DFT results

1. ordered Hg0.125Zn0.875Se (Pm), substitutional antimony impurity at the selenium site (site 3 of 8), substitution level 1/16: r²SCAN+D3(BJ) (remark: doubtful) calculated maximum gap around the Fermi energy 0.481 eV
2. Cs2AgPbCl6 (I4/m), Te substituting for Cl (site 1 of 2), 1 in 18: DFT (r2SCAN) DOS within ~0.4 eV of EF 0.299 states/eV per atom